First-principles data

## CSi [Pnma, orthorhombic], start: r²SCAN, carriers: holes
G0W0 from r2SCAN, with spin-orbit coupling where it matters, averaged at 300 K, over all directions results
average effective mass of holes in one-shot GW: 0.78 m0
experiment: CSi (α, hexagonal, P63mc): hole mass = 1 m_e

## ilmenite-type AsLiO3
G0W0 from r2SCAN, with spin-orbit coupling where it matters, averaged at 300 K, over all directions results
average effective mass of holes in one-shot GW: 4.50 m0

## AsBa4In8P7 [P3m1, trigonal], start: r²SCAN, carriers: holes
G0W0 from r2SCAN, with spin-orbit coupling where it matters, averaged at 300 K, over all directions results
average effective mass of holes in one-shot GW: 0.18 m0

## SrPbSeS [P4/mmm]
G0W0 from r2SCAN, with spin-orbit coupling where it matters, averaged at 300 K, over all directions results
average effective mass of holes in one-shot GW: 0.13 m0

## Al2BeS4 [Fd-3m, cubic]
G0W0 from r2SCAN, with spin-orbit coupling where it matters, averaged at 300 K, over all directions results
average effective mass of holes in one-shot GW: 0.66 m0

## S14Te12W7 [P3, trigonal], start: r²SCAN, carriers: holes
G0W0 from r2SCAN, with spin-orbit coupling where it matters, averaged at 300 K, over all directions results
average effective mass of holes in one-shot GW: 0.88 m0

## rhombohedral GeTe, start: r²SCAN, carriers: holes
G0W0 from r2SCAN, with spin-orbit coupling where it matters, averaged at 300 K, over all directions results
average effective mass of holes in one-shot GW: 0.20 m0
experiment: hole mass = 0.3 m_e (2e+20 carriers per cm³, density-of-states)

## BiO3Sc [R3c, rhombohedral]
G0W0 from r2SCAN, with spin-orbit coupling where it matters, averaged at 300 K, over all directions results
average effective mass of holes in one-shot GW: 3.20 m0